We ran PBE against the same mixture on CsBiHf2O6 (Pmc21) (compare: mixture) and found that its ΔE_PBE vs. competing-phase mixture is 39 meV atom⁻¹.